Computed values

Formula  Case  Functional  Remark  Result
amorphous oxide with a metal composition of In:Ga:Zn = 10:1:1  In atom (bonded to 6 O; 2.72 Å from the defect) at interstitial H (charge -1; as a hydroxyl; nearest metals In at 2.4 Å, In at 2.7 Å, In at 2.8 Å, Ga at 2.9 Å and In at 3.4 Å)  LAK on r²SCAN geometries  such values missed their lab check, which had only other elements; a learned potential made the glass; the structure isn't a minimum in HSE06; it may ionize in a larger cell; metals trap two of the electrons, and in HSE06 such forms are almost never as stable as charge +1; includes a lasting rearrangement of the glass  ¹¹⁵In quadrupolar coupling constant C_Q -228 MHz
amorphous InGaZnO4 with a surface OH density of 6.9 nm⁻²  band of the Ga-O stretch of OH bonded to Ga and In (one mode per cell) at the reacting site before the step O-GaMe2* + H2O → O-GaMe(OH)* + CH4 (earlier: GaMe3 binds at O-H and loses Me as CH4), simulation cell of 1.2 nm²  rev-vdW-DF2  not checked against measurements; one small patch, and a learned potential made the glass; less sure, as it couples to atoms that were held  infrared band strength per cell for out-of-plane polarisation 1.8 km/mol
the gas-phase dissociation Cu(acac)(C2Me2)⁺ → Cu(acac) + MeC≡CMe⁺  C2Me2: 2-butyne, acac: acetylacetonato  ωB97M-V//ωB97X-D3(BJ)  not checked against measurements; the double hybrid and the other functionals disagree  reaction energy for dissociation at 0 K 3.54 eV
cubic Sc2O3  titanium–vacancy complex (Ti_{Sc}–V_{Sc}), in the most stable geometry along its diffusion pathway  r2SCAN  a rival form or path lies close; not checked against measurements  min eig(Pij), elastic dipole tensor, q = -2, EF − E_VBM = 0 (positive for expansion) -2.2 eV; intermediate principal double-force moment of the defect (elastic dipole, positive = expansive), charge -2, Fermi level at the top of the valence band 1.1 eV; maximum eigenvalue of the elastic dipole tensor Pij for q = -2 and EF = E_VBM (positive = expansive) 7.5 eV